compound, space group, system, method, surface energy [J/m2]
Ca3SnSe4(110) slab, P4/mmm, -, r2SCAN+rVV10, 0.5
CaZn11, I41/amd, (112) surface, r²SCAN, 1.2